Computed values

## 4H-SiC [P63mc], B on Si's site next to Mg on Si's site, 4H polytype, charge -1, spin 1, on the quasi-cubic site of Si and the quasi-cubic site of Si, about C1 symmetry, nucleus: Si with 4 C at 1.88 to 1.90 Å, 1.88 Å from the atom with the most spin
PBEsol on HSE06 geometries results
remark: the ground state is unsure; the isotropic part lacks core polarization
A_iso(²⁹Si): 11.9 MHz
b(²⁹Si) (A∥ = a + 2b): -0.76 MHz